Simulation summary

Calculations on Au replacing Ni (site 2 of 2) in Ni₆InSn [P-6m2] (1 out of 18) with LDA yield an electronic DOS in a window of about ±0.4 eV centered on the Fermi energy of 0.972 states/eV per atom.

Calculations on Sb replacing Te in HfVS₂Te₂ [P2/m] (1 out of 8) with rVV10 yield an electronic DOS in a window of about ±0.4 eV centered on the Fermi energy of 0.631 states/eV per atom, a spin polarisation of the electronic states near the Fermi level of 51.36 %, a total spin moment ms of the cell of 5.069 μB and a maximum site-projected spin moment of 1.384 μB.